InGe₂Te₃ [Immm], -1.5% equibiaxial strain in (001)
functional: rMS-RPBEl
density of states within about 0.2 eV of the Fermi level: 0.282 states/eV per atom